At the r2SCAN with semicore states level, an O atom (bonded to 1 In, 1 Ga and 1 Zn at 1.85 to 2.11 Å) in amorphous InGaZnO4 with a low mass density of 5.24 g cm⁻³ (defect-free, quenched sample 2) (remark: such values missed their lab check; a learned potential made the glass) shows an electric quadrupole coupling constant C_Q of the O-17 nucleus of 6.47 MHz.